Computed values

r2SCAN predicts that La3BO3S3 [P-1] (T/K = 600) has a phonon frequency below which 50% of the heat is carried for a grain size of 100 nm of 52 1/cm and a phonon frequency below which 90% of the heat is carried for a grain size of 100 nm of 133 1/cm.